Within DFT-r2SCAN, VFe₂B₄(001) surface (Immm) (top layer Fe, then B) is found to have a surface energy γ of 2.38 J/m2.
Within DFT-HSE06, BaGa₄Se₇(010) surface (Pc) (top layer half a plane of Se, then BaGaSe, from the bulk band edges) is found to have an ionisation energy of 5.81 eV.
Se vacancy in Cu2CdGeSe3S (Cm) (site 2a at 0.63 0 0.21, in the growth that favours it most) was studied in r2SCAN with HSE06 band edges (remark: further charges may be stable), where its formation energy at the VBM for charge state 0 equals 1.62 eV.
ScPtIn (P-62m) was studied in DFT-r2SCAN, where its theoretical Eg equals 0.00 eV.
Cl on O's site in LuY3O6 (C2) (site 4c at 0.14 0.38 0.26, in the growth that favours it most) was studied in r2SCAN with HSE06 band edges (remark: further charges may be stable), where its formation energy at the VBM for charge state +1 equals -2.68 eV and its formation energy at the VBM for charge state -1 equals 7.91 eV.
Within DFT-r2SCAN, NiGe₂(110) surface (Cmce) (top layer Ge, then Ni) is found to have a surface energy γ of 0.83 J/m2.
A neutral Mn vacancy in CaMn2As2 (P-3m1) (Mn-rich) was studied in DFT-r2SCAN, where its defect formation enthalpy ΔHf equals 1.42 eV.
AgCoPO₄(100) surface (P-1) (top layer O, then O and AgP) was studied in r2SCAN+U, where its displacement of surface oxygen atoms away from the middle of the slab equals -0.24 Å.
ordered Sr₀.₈Ca₀.₂Te(001) surface (I4/mmm) (top layer SrTe, then SrTe and CaTe, from the bulk band edges) was studied in r2SCAN+rVV10, where its ionisation energy equals 4.67 eV.
A Li atom occupying a Ca lattice site (Li_Ca) in Ca₂HfO₄ (Pbam) was studied in DFT-HSE06, where its E(+1/−1) - E_VBM equals 0.77 eV and its E_CBM - E(+1/−1) equals 4.69 eV.
The In-vacancy pair (In_Ga–V_Ga) in beta-Ga₂O₃ was studied in PBE0 (remark: In_Ga–v_Ga can rearrange into a lower defect; the host may rearrange around v_Ga(-2); v_Ga can rearrange into a lower defect), where its association energy for In_Ga⁰ + V_Ga⁻² ⇌ (In_Ga-V_Ga)⁻² (positive means attraction) equals 0.16 eV.
Within DFT-r2SCAN, a self-trapped hole in RbSbBrF3 (P-1) is found to have an E_trap of 0.82 eV, a level energy relative to the VBM (E − E_VBM) of 2.08 eV, an energy cost of the lattice distortion of 1.26 eV and a hopping energy barrier E_hop of 0.34 eV.
A Li atom occupying a Ca lattice site (Li_Ca) in Ca₅Si₂N₆ (C2/m) (4h site at (0, 0.24, 0.5)) was studied in DFT-HSE06 (remark: further charges may be stable), where its E(0/−1) - E_VBM equals 0.31 eV and its E_CBM - E(0/−1) equals 3.41 eV.
Within r2SCAN on a learned potential's paths, Rh migration by the interstitial mechanism in Mg3Rh4Al (P4/mmm) (path: the easiest that leads in all three directions) is found to have a migration energy for three-dimensional diffusion of 0.99 eV.
Within r2SCAN+rVV10, Tl₄Nb₂O₇ (P-3m1) is found to have an E_exf per unit area of 40.6 meV Å⁻², an energy cost per atom of exfoliating a layer of 102 meV atom⁻¹ and an exfoliation energy E_exf with the layer frozen at its bulk geometry of 58.9 meV Å⁻².
The (10-11) surface of HfZrSbP (P63mc) (ending in Zr over P and, on the other side, ending in Sb over Zr and P) was studied in DFT-r2SCAN, where its mean surface energy γ equals 1.45 J/m2 and its average tensile surface stress (τ11 + τ22)/2 equals 0.9 N/m.
A Ga monovacancy (V_Ga) in ZnGa₂S₄ (P-42m) was studied in r2SCAN with HSE06 band edges (remark: further charges may be stable), where its E(+1/−1) - E_VBM equals 1.43 eV, its E_CBM - E(+1/−1) equals 1.75 eV, its E(−1/−2) - E_VBM equals 2.15 eV, its E_CBM - E(−1/−2) equals 1.02 eV, its E(−2/−3) - E_VBM equals 2.20 eV and its E_CBM - E(−2/−3) equals 0.98 eV.
Within r2SCAN+rVV10 with HSE06 band edges, a F atom occupying a Se lattice site (F_Se) in Ag₂CdGeTeSe₃ (Cm) (Wyck. 2a, frac. coords. 0.85 0 0.71, most defect-favoring growth limit) (remark: further charges may be stable) is found to have a defect formation energy at mid-gap of 1.09 eV.
Within DFT-HSE06, a Zr atom occupying a Sm lattice site (Zr_Sm) in double perovskite Sr₂SmSbO₆ (remark: 4f levels left out) is found to have an E(+1/−1) - E_VBM of 4.50 eV and an E_CBM - E(+1/−1) of 1.13 eV.
Pt at infinite dilution in alpha-W was studied in DFT-r2SCAN (remark: it replaces W), where its solution energy relative to the elemental solute equals 1.03 eV, its ΔH_sol at saturation equals 1.55 eV, its volume change of the host lattice equals -0.2 Å³ per solute atom and its strongest solute–vacancy binding energy among neighboring sites equals 0.82 eV.
Within DFT-r2SCAN, a disordered solid solution of Ni₀.₄₉₂Co₀.₅₀₈ (Fm-3m) is found to have a ΔHf of 0.01 eV/atom.
A C atom occupying an O lattice site (C_O) in beta-K2SO4-type Ba₂SiO₄ (on the 4c site with fractional coordinates (0.49, 0.25, 0.58)) was studied in r2SCAN with HSE06 band edges, where its N_unpaired (q = -2) equals 0.00.
A native vanadium interstitial in V₂O₅ (C2/m) (in equilibrium with the host's decomposition products) was studied in r2SCAN+rVV10 with HSE06 band edges (remark: further charges may be stable), where its formation energy at the VBM for charge state +5 equals -7.76 eV, its formation energy at the VBM for charge state +4 equals -5.68 eV, its formation energy at the VBM for charge state +3 equals -4.26 eV and its formation energy at the VBM for charge state +2 equals -2.29 eV.
The Si-Si pair (Si_Hf–Si_Hf) in m-HfO₂ was studied in DFT-r2SCAN (remark: some electrons of Si_Hf–Si_Hf(-4) may be the host's own; Si_Hf–Si_Hf(-4) may not be converged), where its metastable E(−3/−4) - E_VBM equals 4.61 eV.